Computed values

* gas-phase dissociative electron attachment e⁻ + Si(CH2Ph)(OMe)3 → Si(OMe)3 + CH2Ph⁻: PBE0-D3(BJ)//ωB97X-D3(BJ) (remark: not checked against measurements) 0 K thermochemical threshold energy 2.64 eV
* rhodium (111) surface, bare before adsorption, with 1.3 × 10¹⁴ H atoms/cm² adsorbed, reaction 1/2 H2(g) → H(surface), 0.75 nm^2 surface supercell: rev-vdW-DF2//r2SCAN+rVV10 (remark: r2SCAN+rVV10 missed its lab check; its electronic state is in doubt; r2SCAN+rVV10's magnetism here may be an artefact) mean energy of reaction for building up this coverage from zero -0.53 eV